First-principles data

Task: estimate the HSE06 ΔSCF on r2SCAN geometries result for the complex formed by copper at an interstitial site and barium substituting for hafnium (Cu_{i}–Ba_{Hf}) in baddeleyite-type HfO2 (charge -3, atom: Ba with 7 O at 2.39 to 2.63 Å and 1 Cu at 2.97 Å, part of the defect) (remark: such values missed their lab check, which had only other elements).
Answer: Ba 3d binding energy minus that of barium substituting for hafnium in charge state -2 -0.05 eV